DFT results

orthorhombic HfGeO4 (space group Cmmm); DFT (PBE); calculated bandgap: 1.71 eV
rhombohedral ZnNi3O4 (space group R-3m), +1% biaxial strain in the (0001) plane; DFT (PBEsol); length of lattice vector a: 5.950 Å; c-axis length: 7.099 Å; ρ: 6.992 g/cc; average nearest-neighbor distance ⟨d_NN⟩: 2.086 Å; minimum first-shell distance around Ni: 2.086 Å; maximum first-shell Ni–neighbour separation r_max: 2.086 Å